Task: estimate the Boltzmann equation in r2SCAN result for ilmenite-type MgGeO3 in R-3 (temperature: 300).
Answer: lattice thermal conductivity (κ_xx + κ_yy + κ_zz)/3 at room temperature in r2SCAN 17.0 W/(m K), 300 K lattice thermal conductivity (LTC) in the lowest-κ direction from r2SCAN Boltzmann transport calculations 14.70 W/(m K), highest-to-lowest directional ratio of lattice thermal conductivity κ_l at room temperature obtained by solving the BTE with r2SCAN force constants 1.23, r2SCAN BTE mode-averaged phonon linewidth normalized by frequency at room temperature 1.16 % and fractional contribution of intermode tunnelling to κ_ph at room temperature from the phonon Boltzmann equation in r2SCAN 2.14 %

Q: What does r2SCAN give for Ca₃YO₄ in R-3m, rhombohedral?
A: The volumetric mass density is 4.13 g/cc, the energy relative to competing phases is 64 meV per atom, the cohesion energy is 5.87 eV/atom and the electronic density of states at the Fermi level N(E_F) is 0.13 per eV per atom.